Computed values

Compound & Symmetry & Theory & Volume per atom [A^3/atom] \\
\hline
Na4Ag2SbAs & Amm2 & LDA & 22 \\
monoclinic ordered Sc0.8Ga0.2N & C2/m & SevenNet-0 (machine-learned potential) & 11 \\